Computed values

In2Ga4AsP5 (Cm, No. 8) by LDA (remark: doubtful: it includes the strain energy of another functional's geometry) => formation enthalpy -0.3 eV atom⁻¹
HfZrSn2Se8, 2D sheet by PBEsol => formation enthalpy -0.8 eV atom⁻¹
NiZnS4 (P21/c, No. 14) by revTPSS (remark: doubtful: it includes the strain energy of another functional's geometry) => formation enthalpy -0.3 eV atom⁻¹
InGaO3 (R3c, No. 161) by PBEsol => formation enthalpy -1.8 eV atom⁻¹
CoCu (R-3m, No. 166) by PBEsol => formation enthalpy 0.1 eV atom⁻¹
YScNb2O8 (P2, No. 3) by PBEsol => formation enthalpy -3.2 eV atom⁻¹
Cu3Ni (Pm-3m, No. 221) by PBE (remark: doubtful: it includes the strain energy of another functional's geometry) => formation enthalpy 0.0 eV atom⁻¹
Sr6AlInN6 (P-6, No. 174) by PW91 => formation enthalpy -0.9 eV atom⁻¹
SnBiSbTe4 (R3m), sheet, 1 layer by optB88-vdW (remark: doubtful: it includes the strain energy of another functional's geometry) => formation enthalpy -0.2 eV atom⁻¹
Ta2VC3 (I4/mmm, No. 139) by PBE (remark: doubtful: it includes the strain energy of another functional's geometry) => formation enthalpy -0.6 eV atom⁻¹
HfTe2 (P-3m1), sheet, 1 layer by LDA => formation enthalpy -0.7 eV atom⁻¹
YScTa2Ga4As4 (C222, No. 21) by PET-MAD-S 1.6 (machine-learned potential) => formation enthalpy -0.4 eV atom⁻¹
In4GaAs2Sb3 (Cm, No. 8) by PBEsol => formation enthalpy -0.1 eV atom⁻¹
hexagonal gallium(II) telluride by r2SCAN+D3(BJ) => formation enthalpy -0.4 eV atom⁻¹; vs experimental value: GaTe (C2/m): formation enthalpy -78.8 kJ/mol, or -0.40835 eV/atom (298 K, calorimetry)
magnesium metasilicate (C2/m, No. 12) by SevenNet-l3i5 (machine-learned potential) => formation enthalpy -2.6 eV atom⁻¹; vs experimental value: MgSiO3 (enstatite, Pbca): formation enthalpy -1548.9 kJ/mol (298 K)
Zn4SnSiO8 (F-43m, No. 216) by r2SCAN+D3(BJ)-ATM => formation enthalpy -1.9 eV atom⁻¹